Computed values

compound  space group  system  theory  density of states within about 0.4 eV of the Fermi level [states/eV per atom]
Zr3S2Te4  P3m1  Bi substituting for Zr (site 2 of 3), 1 in 12  HSE06+D3(BJ)  0.147